Computed values

When one Ar atom in borophosphosilicate glass with three B and two P to 14 Si (modelled as Si28B6P4O75) is calculated with PBE0-D3(BJ) on r2SCAN+rVV10 geometries (remark: not checked against measurements; the glass is a bond-switching model), the median of ETS − E_gas for permeation over 5 cells (TS: highest point of the easiest path through the glass, gas: free-gas reference state) is 1.12 eV and the median Ea for diffusion (highest transition state on the easiest route through the glass vs. the most stable site, n = 5 cells) is 1.25 eV.
We ran PBE0-D3(BJ)//ωB97X-D3(BJ) on gaseous S(NH2)2 (name: diamidosulfur) (remark: not checked against measurements) and found that its IP_vert is 9.02 eV and its adiabatic ionisation potential (AIP) is 7.93 eV.
When the reaction [C5H15N2Si]* + Ru(tmm)(CO)3 → [C5H15N2Si]Ru(tmm)(CO)2* + CO (Ru(tmm)(CO)3 = tricarbonyl(trimethylenemethane)ruthenium) at a full inhibitor layer of tris(dimethylamino)(methyl)silane (bound by SiMe(NMe2)3 + H* → SiC5H15N2* + C2H7N; 1.4 per nm²) on amorphous SiO2 with 4.1 OH/nm² (1.45 nm² of surface per supercell) is calculated with optB88-vdW//r2SCAN+rVV10 (remark: not checked against measurements; one patch of a glass that a learned potential made; the slab has a lower form), the E(adsorbed products) − E(separated reactants) is 0.36 eV and the ΔE_rxn (separated reactants → separated products) is 0.66 eV.
We ran r2SCAN+rVV10 on a free-standing (0001) film of 4 cation layers cut from hexagonal (P-3m1) La2O3 (indices based on a 3.9 × 3.9 × 6.1 Å unit cell, 2×2 supercell, coverage of 5 H2O per 53 Å² on each side) (remark: not checked against measurements; the film left that phase as it relaxed, and what it became depends on the search; the phase may yet survive in DFT) and found that its surface excess stress per side of the slab, parallel to the 7.86 Å cell axis (negative if compressive) is -1.52 N/m, its excess stress per surface transverse to the 7.86 Å cell edge (positive values tensile) is -1.12 N/m and its per-face excess shear stress magnitude along the 7.86 Å cell vector is 0.02 N/m.
We ran RPBE on rescaled rev-vdW-DF2 geometries on Cu in place of one Pt atom 4.6 Å below the Pt(111) surface (remark: the same calculation in rev-vdW-DF2 missed its lab check on pure metals) and found that its substitutional formation energy E_form (Cu supplied by solid copper, Pt removed to solid platinum) is -0.53 eV.
When the reaction [C4H7O]* + RuCp2 → C5H5* + [C4H7O]Ru(C5H5)* (RuCp2 = bis(cyclopentadienyl)ruthenium) at a full inhibitor layer of butanal (bound by butanal → C4H7O* + ½ H2; 5.6 per nm²), less one molecule per cell, on bare TiN(100) slab (1.78 nm² of surface per supercell) is calculated with r2SCAN+rVV10 (remark: not checked against measurements), the E(adsorbed products) − E(separated reactants) is 1.52 eV.
We ran scalar-relativistic r2SCAN on a system of two uncharged Cl atoms in free space (lowest electronic state found, interaction energy divided by the bare nuclear Coulomb repulsion) (remark: not checked against measurements) and found that its Coulomb screening function at an internuclear distance of 1 Å is 0.0185, its Coulomb screening function at an internuclear distance of 1.1 Å is 0.0124, its Coulomb screening function at an internuclear distance of 1.2 Å is 0.00796, its Coulomb screening function at an internuclear distance of 1.3 Å is 0.00485, its Coulomb screening function at an internuclear distance of 1.4 Å is 0.00268 and its Coulomb screening function at an internuclear distance of 1.5 Å is 0.00119.
When the reaction cyclo[C(CH)CHCHCHCH]* → cyclo[CCHCHCHCH]* + CH* on Ni-terminated δ-Ni2Si(100) (axes b < a < c) is calculated with harmonic transition-state theory on RPBE//rev-vdW-DF2, the log10 of the forward rate coefficient in s⁻¹ at 200 °C is -8.5, the log10 of the forward rate coefficient in s⁻¹ at 300 °C is -4.7, the log10 of the forward rate coefficient in s⁻¹ at 400 °C is -2.1 and the log10 of the backward rate constant in site⁻¹ s⁻¹ at 300 °C and unit coverages is 3.8.
When the reaction MoClI(g) + e⁻ → MoCl(g) + I⁻(g) is calculated with CCSD(T)//ωB97X-D3(BJ) (remark: not checked against measurements), the 0 K thermochemical threshold energy is -0.31 eV.
We ran HSE06 on r2SCAN geometries on an O atom (bonded to 3 In and 1 Zn at 1.97 to 2.26 Å) in In-Ga-Zn oxide (amorphous, 2:1:1 metal atomic ratio) (quenched structure 2, no defects) (remark: such values missed their lab check; a learned potential made the glass) and found that its ¹⁷O quadrupole coupling constant (C_Q) is -1.31 MHz.
We ran DFT-r2SCAN on an O atom (bonded to 2 Ga and 1 Zn; to 1 In and 2 Ga without the defect; 3.66 Å from the defect) at interstitial H (charge -1; as a hydroxyl; nearest metals Zn at 2.4 Å, Zn at 2.4 Å, In at 2.6 Å, Zn at 2.7 Å and Zn at 2.7 Å) in In-Ga-Zn oxide (amorphous, 1:3:6 metal atomic ratio) (remark: not checked against measurements; a learned potential made the glass; metals trap two of the electrons, and in HSE06 such forms are almost never as stable as charge +1; without the cell's charged background, about 0.2 eV higher per unit of positive charge; with the core hole its sign may differ) and found that its O 1s binding energy shift in the initial-state approximation, relative to the O mean in the pristine film is 0.29 eV and its initial-state oxygen 1s core-electron binding energy minus that of the same atom without the defect is -0.53 eV.
When the reaction Cu(N2H4)2* + 2 Cl* → Cu vacancy + CuCl2(N2H4)2(g) at a top Cu atom (originally bonded to 4 Cl) on CuCl2(001) surface (periodic surface cell, 1.67 nm² in area) is calculated with RPBE//r2SCAN+rVV10 (remark: not checked against measurements; a lower magnetic state may exist; a state may be metastable; its electronic state is in doubt), the energy cost of releasing the etch product from the surface into the gas phase is 0.49 eV.
When an In atom (bonded to 4 O at 2.04 to 2.13 Å) in In-Ga-Zn oxide (amorphous, 1:1:2 metal atomic ratio) (quenched structure 1, no defects) is calculated with HSE06 on r2SCAN geometries (remark: such values missed their lab check, which had only other elements; a learned potential made the glass), the C_Q(¹¹⁵In) is -288 MHz.
We ran optB88-vdW//rev-vdW-DF2 on CCHCHCCHC* on N-precovered Rh(111), 4.0 N nm⁻² (slab area 1.01 × 10⁻¹⁴ cm² per cell) (remark: the same calculation in rev-vdW-DF2 missed its lab check on clean surfaces; the layer rearranges into a higher form than its reference, and a lower one may exist) and found that its E_form using CH4 gas and H2 gas as references is 7.22 eV and its change in E_ads with respect to the pristine surface (positive = less strongly bound) is 0.84 eV.
We ran rev-vdW-DF2//r2SCAN+rVV10 on the reaction C2H4(g) → C2H4* (addition to dangling bonds; one C atom bonds to each site) at neighbouring atoms of two dimers in one row (bare Si and bare Si) on clean Si(001)-(2×1) surface (slab model with a 2.36 nm² lateral cell) (remark: not checked against measurements; a state with two lone dangling bonds may have a lower, spin-polarized form) and found that its energy of the product relative to the separated reactants is -1.82 eV.
When a (31-43) twin in MoP (WC prototype) is calculated with RPBE (remark: not checked against measurements), the grain boundary energy per unit area is 1.605 J/m2.
We ran PBE0-D3(BJ)//ωB97X-D3(BJ) on gaseous RuH2F⁺ (quintet, rearranged, cation of: fluorodihydridoruthenium) (remark: the singlet is spin-contaminated, so the true gap may differ much) and found that its electronic energy of the singlet state with respect to the quintet state is 0.63 eV.
We ran rev-vdW-DF2//r2SCAN+rVV10 on the etch step *WF3 + *F → WF4(g) (the W is an adatom, and takes F from the terrace) on W(110) with its terrace covered by 0.9 F per nm² (periodic surface cell, 1.13 nm² in area) (remark: not checked against measurements; a structure isn't fully relaxed) and found that its E_rxn to the isolated products is 4.59 eV and its energy change on desorption of the gaseous product is 4.30 eV.
We ran DFT (LDA) on a 5-layer stack of BN in Ab Bc Cb Bc Ab stacking (registry given bottom first, anions in caps) (remark: not checked against measurements; the LDA lacks long-range dispersion) and found that its interlayer binding energy per unit area per interface is 10.14 meV Å⁻².
We ran DFT (LDA) on Gd/Si co-doped ZrO2 (6.25/3.12 cat.%, antipolar o-phase, Pbca) with 1.56% of its O sites vacant for charge balance (zero stress, one Zr29Gd2SiO63 special quasirandom structure (SQS)) (remark: not checked against measurements) and found that its shortest edge length of the pseudo-cubic unit cell is 5.007 Å, its intermediate pseudocubic lattice constant is 5.051 Å and its longest pseudocubic axis is 5.206 Å.
When the reaction [C5H4N]* + Ru(tmm)(CO)3 → [C5H4N]Ru(tmm)(CO)2* + CO (Ru(tmm)(CO)3 = tricarbonyl(trimethylenemethane)ruthenium) at a full inhibitor layer of pyridine (bound by pyridine → C5H4N* + ½ H2; 4.7 per nm²) on Cu(111) (clean surface) (1.48 nm² surface unit cell, gas-phase pressure of 10 Pa) is calculated with transition-state theory on rev-vdW-DF2//r2SCAN+rVV10 (remark: not checked against measurements; from a constrained structure, not a true saddle; with estimated vibrations), the Arrhenius activation energy of the reaction from the adsorbed state at 250 °C is 3.17 eV, the lg(k/s⁻¹) for the reaction starting from the adsorbed state, 250 °C is -17.5 and the base-10 logarithm of the reactive sticking coefficient, 250 °C is -32.0.
When a Zn atom (bonded to 4 O; 3.38 Å from the defect) at an O vacancy (charge 0; the missing O was bonded to 3 Ga; nearest metals Ga at 1.4 Å, Ga at 1.6 Å, Ga at 2.3 Å, Ga at 3.4 Å and Zn at 3.4 Å) in amorphous Ga-Zn oxide (Ga:Zn = 2:1) is calculated with HSE06 on r2SCAN geometries (remark: such values missed their lab check; a learned potential made the glass), the nuclear quadrupole coupling constant C_Q of ⁶⁷Zn is -16.2 MHz.
We ran rev-vdW-DF2 on solid Ti2(C4H10Se2)Cl8 (C4H10Se2 has SMILES CC[Se][Se]CC) (molecular crystal, space group P3121, 3 formula units per primitive cell) and found that its mass density is 2.192 g/cc, its lattice constant a is 12.083 Å, its lattice constant c is 10.701 Å and its lowest optical phonon frequency ω_opt(Γ) is 12 cm^-1.
When a surface Ga atom (bonded to 3 O, and to N of the adsorbate; 1.8 Å below the adsorbate-free surface's top heavy atom) beside reacted Ta(NMe2)5 (split into C8H24N4Ta (on Ga and O) and C2H6N (on Ga)) on bare amorphous InGaZnO4 (coverage 0.86 per nm²) is calculated with PBEsol ΔSCF on r2SCAN+rVV10 geometries (remark: its lab check passed, but had no case like this; one small patch, and a learned potential made the glass; its calibration, in a metal, may not carry over; other products may be lower), the Ga 2p3/2 binding energy (referenced to the vacuum level of the adsorbate-free surface, calibrated to one measured line) is 1122.48 eV.
When the etch step (*Ge)3GeCl + H2O(g) → (*Ge)3Ge(OH) + HCl(g) (H2O replacing Cl) on chlorine-terminated germanium (111) with one Ge-Cl bond per top-layer atom (simulation box with 1.25 nm² in-plane area) is calculated with transition-state theory on RPBE//r2SCAN+rVV10 (remark: r2SCAN+rVV10 missed its lab check on barriers), the log₁₀[r(1 Torr, 25 °C)/s⁻¹] for reaction from the gas phase (r per free site) is -21.4, the log₁₀[r(1 Torr, 250 °C)/s⁻¹] for reaction from the gas phase (r per free site) is -11.6 and the log₁₀[r(1 Torr, 600 °C)/s⁻¹] for reaction from the gas phase (r per free site) is -6.3.
We ran LAK + Boltzmann transport with a constant relaxation time on CuCo2S4 (copper cobalt sulfide) (space group Fd-3m, #227) (r2SCAN-optimized geometry) (remark: the same calculation in r2SCAN missed its lab check on Hall coefficients for a constant mean free path) and found that its 295 K ordinary Hall coeff. (low field, − for electrons, + for holes) is 6.19 ×10⁻¹⁰ m³/C.
When the complex formed by a Sn monovacancy and an O monovacancy (V_Sn–V_O) in tetragonal rutile tin dioxide (charge -1, spin 1/2, about C1 symmetry, nucleus: Sn with 6 O at 1.93 to 2.13 Å, 2.09 Å from the atom with the most spin) is calculated with DD-PBE0 on HSE06 geometries, the spin-up minus spin-down electron count in the atom's Voronoi cell is -0.005 electrons.
We ran transition-state theory on rev-vdW-DF2//r2SCAN+rVV10 on tetrakis(ethylmethylamido)hafnium adsorbed on a full inhibitor layer of bis(dimethylamino)dimethylsilane (bound by SiMe2(NMe2)2 + H* → SiC4H12N* + C2H7N; 1.7 per nm²), less one molecule per cell, on amorphous HfO2 with 6.7 OH per nm² (1.19 nm² cell, gas at 10 Pa) (remark: not checked against measurements; crowded by its periodic images; one patch of a glass that a learned potential made; with estimated vibrations) and found that its log10 of the equilibrium site occupancy (fraction of sites) by the intact molecule at 250 °C, neglecting reactions is -5.3.
When hydrogen interstitial defect in amorphous In-Ga-Zn oxide of metal composition In:Ga:Zn = 4:2:3 (structure 5, 168 atoms per cell) is calculated with HISS + transition-state theory with r2SCAN prefactors (remark: a learned potential made the glass; the activation energy is too high, to judge by measurements; the highest saddle's energy is only estimated), the activation energy for defect diffusion (charge +1, 100–400 °C) is 1.54 eV and the log10 D0 (cm²/s), q = +1, 100–400 °C is -0.1.
When MoH2Cp2 adsorbed on Mo(110) precovered with 11.4 O per nm² (1.75 nm² cell) is calculated with r2SCAN+rVV10//rev-vdW-DF2 (remark: the same calculation in rev-vdW-DF2 missed its lab check on clean surfaces; the layer has a lower arrangement that the search missed), the Ead (negative = bound) is -2.39 eV.
When the complex formed by an interstitial O atom and an interstitial H atom (O_i–H_i) in β-silicon nitride (charge 0, spin 1/2, about C1 symmetry, nucleus: Si with 4 N at 1.73 to 1.74 Å, 2.96 Å from the atom with the most spin) is calculated with DFT-HSE06 (remark: this charge is never the stable one; the isotropic part lacks core polarization), the ²⁹Si A-tensor principal component of least magnitude is -1.57 MHz, the ²⁹Si A-tensor principal component of second-largest magnitude is -1.58 MHz and the ²⁹Si HF tensor principal value Aii (largest in magnitude) is -2.98 MHz.
We ran rev-vdW-DF2 on the Ru(CH3)Cl(CO)3* + H* -> RuCl(CO)3* + CH4* step on the Al-terminated RuAl(100) slab and found that its transition-state Ru–C bond length for the bond being broken is 2.32 Å, its length of the forming C-H bond in the transition state is 1.67 Å, its magnitude of the TS imaginary frequency with the slab atoms held fixed is 885 cm^-1, its q_Bader(ads) at the TS is -2.65 e and its zero-point energy correction to the forward activation energy is -0.01 eV.